DFT results

rev-vdW-DF2 run on SrMg4 (space group I4/m), (110) face, 5.1 Å thick finished: density of states within about 0.2 eV of the Fermi level = 0.646 states/eV per atom